First-principles data

According to HSE06 on r2SCAN geometries, a Zn atom (bonded to 4 O at 1.92 to 2.03 Å) (the higher in coupling of 2 such) in amorphous In-Zn oxide (In:Zn = 1:3) (defect-free, quenched sample 3) (remark: such values missed their lab check; a learned potential made the glass) has a C_Q(⁶⁷Zn) of 22.6 MHz.